{"formula": "diamond cubic Si", "sg": "Fd-3m", "case": "substitutional zinc complexed with substitutional zinc, charge 0, spin 1, about D3d symmetry, nucleus: Si with 4 Si at 2.36 Å, 4.42 Å from the atom with the most spin, mean of 6 alike", "xc": "PBEsol on HSE06 geometries", "remark": "the ground state is unsure; probably depends on the cell's size", "net spin within the atom's Voronoi cell [electrons]": 0.003}
{"formula": "monoclinic HfO2", "sg": "P2_1/c", "case": "gold at an interstitial site, charge 0, spin 1/2, about C1 symmetry, nucleus: Hf with 7 O at 2.03 to 2.29 Å, 4.39 Å from the atom with the most spin", "xc": "hybrid DFT (HSE06)", "remark": "this charge is never the stable one", "net spin within the atom's Voronoi cell [electrons]": 0.012, "s-orbital spin population in the atom's PAW sphere [electrons]": 0.001, "p-orbital spin population in the atom's PAW sphere [electrons]": 0.001, "integrated d spin density inside the atomic PAW sphere [electrons]": 0.012}
{"formula": "4H-SiC", "sg": "P6_3mc", "case": "silicon antisite on the carbon site, 4H polytype, charge +1, spin 1/2, on the quasi-cubic site of C, about C1 symmetry, nucleus: Si with 4 C at 1.88 to 1.91 Å, 4.8 Å from the atom with the most spin", "xc": "r2SCAN on HSE06 geometries", "net spin within the atom's Voronoi cell [electrons]": 0.015}
{"formula": "beta-Si3N4", "case": "boron-on-silicon substitution complexed with a phosphorus-on-silicon substitution, charge -1, spin 1/2, about C1 symmetry, nucleus: P with 4 N at 1.67 to 1.79 Å, part of the defect and with the most spin", "xc": "r2SCAN on HSE06 geometries", "remark": "this charge is never the stable one", "net spin within the atom's Voronoi cell [electrons]": 0.357}
{"formula": "alpha-quartz SiO2", "case": "copper at an interstitial site, charge +2, spin 1/2, about C1 symmetry, nucleus: Si with 4 O at 1.57 to 1.69 Å, 2.76 Å from the atom with the most spin, the lower in isotropic coupling's size of 2 such", "xc": "PBEsol on HSE06 geometries", "net spin within the atom's Voronoi cell [electrons]": -0.001}
{"formula": "sinoite (Si2N2O)", "case": "nitrogen vacancy, charge 0, spin 1/2, about C1 symmetry, nucleus: Si with 1 O at 1.62 Å and 2 N at 1.72 to 1.74 Å, with the most spin", "xc": "r2SCAN on HSE06 geometries", "remark": "a lower, rearranged state exists; the state is in doubt", "net spin within the atom's Voronoi cell [electrons]": 0.399}
{"formula": "monoclinic ZrO2", "case": "fluorine at an interstitial site complexed with hydrogen at an interstitial site, charge -1, spin 1/2, about C1 symmetry, nucleus: Zr with 7 O at 2.05 to 2.28 Å, 5.74 Å from the atom with the most spin", "xc": "DD-PBE0 on HSE06 geometries", "remark": "this charge is never the stable one", "net spin within the atom's Voronoi cell [electrons]": 0.005}